Simulation summary

Calculations on LiSbTe2 in R-3m with PBEsol (remark: doubtful) yield an average ε∞ of 20.34, an orientation-averaged phonon thermal conductivity at 300 K of 1.325 W/mK, a lattice contribution to the thermal conductivity normal to the c axis at 300 K of 1.525 W/mK, a lattice contribution to the c-axis thermal conductivity at 300 K of 0.925 W/mK, a mean phonon thermal conductivity κph at 300 K, excluding phonon-isotope scattering of 1.335 W/mK and a direction-averaged n(0) of 4.510. With r2SCAN, we obtain for Ba2S3 in Cmc21 an average ε∞ of 5.163 and a direction-averaged n(0) of 2.272. With PBEsol, we obtain for ordered LiIn0.5Al0.5Se2 in I-4 an average ε∞ of 5.607, a direction-averaged n(0) of 2.368 and a birefringence (ne − no) of 0.072. With r²SCAN+D3(BJ)-ATM, we obtain for ordered Cs0.5Rb0.5Na0.25Li0.75S in Fmm2 an average ε∞ of 3.603 and a direction-averaged n(0) of 1.898. Calculations on CsTlCu2Br3Cl in P1 with r²SCAN+D4 yield an average ε∞ of 3.420 and a direction-averaged n(0) of 1.849. With r2SCAN, we obtain for NaAgAl2S2Te2 in C2 an average ε∞ of 5.515 and a direction-averaged n(0) of 2.348. Calculations on CaZn3SeTe3 in R3m (under an applied pressure of 6 GPa) with r²SCAN+D4 yield an average ε∞ of 6.582, a direction-averaged n(0) of 2.566 and a birefringence (ne − no) of -0.130. With PBEsol, we obtain for Sr2CaSnTe3Se in Pm an average ε∞ of 8.417 and a direction-averaged n(0) of 2.901. With PBEsol, we obtain for Rb2ZrCl2I4 in C2/m an average ε∞ of 4.239 and a direction-averaged n(0) of 2.059. With PBEsol, we obtain for GaVO4 in Cmcm an average ε∞ of 4.442, an orientation-averaged phonon thermal conductivity at 300 K of 11.62 W/mK, a mean phonon thermal conductivity κph at 300 K, excluding phonon-isotope scattering of 11.68 W/mK and a direction-averaged n(0) of 2.108. Calculations on CsKGaCl5 in Imm2 with r2SCAN yield an average ε∞ of 2.479 and a direction-averaged n(0) of 1.575. Calculations on NaLiZnTe2 in P3m1 with PBEsol (remark: doubtful) yield an average ε∞ of 7.015 and a direction-averaged n(0) of 2.649.